reactant complex of the gas-phase oxidative addition Mo(CH2CHCH2)Cp(CO) + HI → MoH(CH2CHCH2)CpI(CO), singlet spin state / ωB97X-D3(BJ) / d(I–H) for the bond broken by the reaction 1.62 Å / I-H Mayer bond order (bond broken by the reaction) 0.93 / Mo–I distance (bond formed in the reaction) 2.72 Å / molybdenum-iodine bond order from Mayer analysis for the bond that the reaction forms 0.64 / Mo–H distance (bond formed in the reaction) 3.54 Å / molybdenum-hydrogen bond order from Mayer analysis for the bond that the reaction forms 0.02
homogeneous gas reaction in which Ru(CO)4 oxidatively adds HI to afford RuHI(CO)4 / ωB97X-D3(BJ) / iodine–hydrogen distance across the broken bond in the product 3.05 Å / Mayer bond order between the formerly bonded I and H atoms in the product 0.00 / length of the newly formed Ru–I bond in the product 2.69 Å / Mayer bond order (MBO) of the newly formed Ru–I bond in the product 0.81 / length of the newly formed Ru–H bond in the product 1.61 Å / Mayer bond order (MBO) of the newly formed Ru–H bond in the product 0.84